First-principles data

SnMn3(0001) [No. 194], 8.6 Å thick film | MACE-MPA-0 (machine-learned potential) | surface energy 1.22 J/m²
InAl(101) [No. 123], 5.1 Å thick film | LDA (remark: doubtful: it includes the strain energy of another functional's geometry) | surface energy 0.65 J/m²